Calculated properties

| formula | case | method | remark | result |
|---|---|---|---|---|
| antipolar Pbca phase of HfO$_2$ with 18.8% Ti substitution on the cation sublattice | unstressed, disorder represented by a single Hf$_{26}$Ti$_6$O$_{64}$ quasirandom cell | r2SCAN+rVV10 | not checked against measurements | energy relative to the polar orthorhombic Pca2_1 phase -11.4 meV per formula unit |
| a 5-layer stack of WS2 in AbA BcB CaC BcB CbC stacking | sites lettered from the bottom, anions in capitals | rev-vdW-DF2 | not checked against measurements | V_2 − V_1 (mean electrostatic potential at each layer's atoms, layers numbered from the bottom) -52.3 mV; V_3 − V_2 (mean electrostatic potential at each layer's atoms, layers numbered from the bottom) -60.2 mV; V_4 − V_3 (mean electrostatic potential at each layer's atoms, layers numbered from the bottom) 59.6 mV; V_5 − V_4 (mean electrostatic potential at each layer's atoms, layers numbered from the bottom) -8.3 mV |
| the gas-phase silylation SiF4 + SiH4 → SiH3SiF3 + HF | - | PBE0-D3(BJ)//ωB97X-D3(BJ) | not checked against measurements | 298 K reaction enthalpy 138.9 kJ/mol |
| gas-phase reaction SiI3N(CH3)2 → SiI3NCH3 + CH3 | - | r2SCAN-D4//PBE0-D3(BJ) | not checked against measurements; a structure keeps a stray imaginary mode | ΔH_298K of reaction 315.3 kJ/mol |